finite-field PBEsol predicts that those unreacted N-H bonds that were held in place (15 per cell) around the step N-HfCl(NH2)2* + NH3 → N-Hf(NH2)3* + HCl (earlier: HfCl4 binds at N-H and loses Cl as HCl, then NH3 replaces the grafted group's Cl with NH2, releasing HCl (twice)) on NH₂/NH-terminated β-Si₃N₄(0001) (6.0 NH₂ nm⁻², 6.0 NH nm⁻²) (computational cell 1.5 nm² in area) (remark: not checked against measurements; each bond is taken as a local mode) has a summed infrared intensity of their stretches (before the step, field normal to the surface) of 166 km/mol.